First-principles data

We ran PBEsol on FeLiO<sub>8</sub>S<sub>2</sub> (C2/m) (under 2 GPa) and found that its magnetic moment is 0.42 μB per atom.
We ran SevenNet-l3i5 (machine-learned potential) on CuFeP (P-62m) (remark: without LO-TO splitting) and found that its maximum zone-center phonon frequency (no LO-TO splitting) is 448 cm⁻¹.